formula, symmetry, case, method, remark, result
EuHBr, P4/nmm, -, r2SCAN + SOC, -, magnetic anisotropy constant 1.40 MJ/m³; magnetic anisotropy energy 0.54 meV per magnetic atom; magnetic anisotropy field 2.7 T; magnetic hardness parameter 1.01; bound on the energy product 341 kJ/m³
BaAu₄Sb₄, P4₂/n, -, r2SCAN+rVV10, -, field gradient Vzz (Au) 25.1 ×10²¹ V/m²; field gradient's asymmetry (Au) 0.91
C3H10HgI3N, P21/c, -, r2SCAN+rVV10, -, quadrupole coupling size (Hg) 183 MHz; highest NQR line (Hg) 104 MHz
BaNbVO6, P3, -, r2SCAN, -, "rms displacement at 298 K (O, c) 0.110 Å; rms displacement at 298 K (O, perpendicular to c) 0.105 Å"
Sr₃Ir₂H₁₂, P-3m1, -, r2SCAN, -, field gradient Vzz (Ir) 0.058 ×10²¹ V/m²; field gradient's asymmetry (Ir) 0.00; quadrupole coupling size (Ir) 1.14 MHz; highest NQR line (Ir) 0.569 MHz
Gd₂Zn(SO₄)₂(TeO₃)₂, P-1, temperature: 300 K, r2SCAN, -, median free path (heat carriers) 19 nm; median lifetime (heat carriers) 7.6 ps
"non-crystalline indium-gallium-zinc-oxygen (14.3 at.% In, 14.3 at.% Ga, 14.3 at.% Zn and 57.1 at.% O)", -, "Cr-for-In substitution, averaged over sites", HSE06, this method failed its lab check; a learned potential made the glass; only 3 of 6 sites gave a value, effective correlation energy U (charge +2) 0.92 eV
BaSr₃Si₂, Pmc2₁, positive charge carriers (holes), r2SCAN + SOC, "The undoped crystal's own electrons and holes change the coefficient by 10 μV/K or more up to 10¹⁹ per cm³ at 600 K and up to 10²⁰ at 900 K, and the second set's often at heavier doping and lower temperature too. Those values, of which some even have their sign reversed, hang on the gap, and on giving electrons and holes the same relaxation time. r2SCAN usually makes a gap too narrow. HSE06 gives these bands a gap of 0.56 eV", highest power factor over relaxation time (900 K) 18 ×10¹⁰ W/(m K² s)
BaAuAlGe2, I4mm, -, r2SCAN, -, quadrupole coupling size (Au) 95.9 MHz; highest NQR line (Au) 47.9 MHz
AgSc(SeO4)2, C2/m, at 300 K, r2SCAN, -, lattice thermal conductivity within one 100 nm grain (b) 1.8 W/(m K); lattice thermal conductivity within one 100 nm grain (c) 0.84 W/(m K)
LaCuOS(001)/Cu₃VSe₄(100) interface, -, -, r2SCAN+rVV10, -, work of separation 1.16 J/m²; interface dipole 0.32 eV
La₄SbN₂, Cmcm, -, r2SCAN, -, magnetic moment 0.0 μB/atom
BiMnS₂Br, C2/m, -, r2SCAN, -, Curie Weiss temperature -108 K
Cmcm TaB(111) on R3c BiAlO3(11-20), -, -, r2SCAN+rVV10 with HSE06 band edges, this method failed a lab check: a barrier's change between two metals on one substrate, electron barrier 0.83 eV
cubic Cu₃N, -, "S-for-N substitution, host decomposition products as atomic reservoirs", r2SCAN with HSE06 band edges, -, formation energy with Fermi level at valence band top (charge +1) 1.02 eV
ScIrGa, Pnma, -, r2SCAN, -, field gradient Vzz (Ir) 26.8 ×10²¹ V/m²; field gradient's asymmetry (Ir) 0.57
ThAu₂, P6/mmm, -, r2SCAN, -, field gradient Vzz (Au) 43.1 ×10²¹ V/m²; field gradient's asymmetry (Au) 0.00
Pt₃Sb, I4/mmm, positive charge carriers (holes), r2SCAN + SOC, "The undoped crystal's own electrons and holes change the coefficient by 10 μV/K or more up to 10²¹ per cm³ at 300 K, up to 10²¹ at 600 K and up to 10²¹ at 900 K, and the second set's often at heavier doping and lower temperature too. Those values, of which some even have their sign reversed, hang on the overlap, and on giving electrons and holes the same relaxation time. HSE06 gives these bands no gap", Seebeck coefficient at 900 K (doping 1e+18 per cm³) -6 μV/K; Seebeck coefficient at 900 K (doping 1e+19 per cm³) -6 μV/K; Seebeck coefficient at 900 K (doping 1e+20 per cm³) -5 μV/K; Seebeck coefficient at 900 K (doping 1e+21 per cm³) 6 μV/K
NaBaIr, R-3m, -, r2SCAN, -, field gradient Vzz (Ir) 21.1 ×10²¹ V/m²; field gradient's asymmetry (Ir) 0.00; quadrupole coupling size (Ir) 416 MHz; highest NQR line (Ir) 208 MHz
MgMoN2, P63/mmc, -, HSE06 + SOC, -, undoped Seebeck coefficient (600 K) 66 μV/K; undoped Seebeck coefficient (900 K) 41 μV/K
CuMgZn₂S₄, I-42m, -, HSE06, -, sizes of the largest moments within atomic spheres (Cu) 0.58 μB
CrTe₂, P6₃/mmc, -, r2SCAN + SOC, -, "orbital moments (spins along a, Cr) 0.039 μB; orbital moments (spins along a, Te) 0.013 μB; orbital moments (spins along [120], Cr) 0.032 μB; orbital moments (spins along [120], Te) 0.015 μB"
Mn₄Co₃Pt, Pmmm, -, r2SCAN, -, field gradient Vzz (Pt) 16.0 ×10²¹ V/m²; field gradient's asymmetry (Pt) 0.15
PtSi₃P₂, P1, -, r2SCAN + SOC, "The undoped crystal's own electrons and holes change the coefficient by 10 μV/K or more up to 10¹⁹ per cm³ at 900 K, and the second set's often at heavier doping and lower temperature too. Those values hang on the gap, and on giving electrons and holes the same relaxation time. r2SCAN usually makes a gap too narrow. HSE06 gives these bands a gap of 1.00 eV", undoped Seebeck coefficient with scattering by density of states (300 K) -586 μV/K